[B1WC] BeCd2Te3 [Cmc2_1, #36]: calculated minimum direct band gap = 2.249 eV
[GW (G₀W₀@r2SCAN)] AgMg2GaTe4 [I-42m, #121]: calculated minimum direct band gap = 2.487 eV